PrNiH4 (praseodymium nickel hydride) [Cmcm, No. 63] by r2SCAN -> cell volume per atom 9.1 Å3/atom